- MgNb2C (Cm): DFT (r2SCAN) lattice constant a 5.445 Å, lattice constant b 3.144 Å, lattice constant c 7.705 Å, density 5.754 g/cm³, mean distance to the nearest neighbour 2.412 Å, mean distance from Mg to its 12 nearest neighbours 3.133 Å
- Ag5Cu (P4/mmm): DFT (r2SCAN) lattice constant a 2.886 Å, lattice constant c 11.75 Å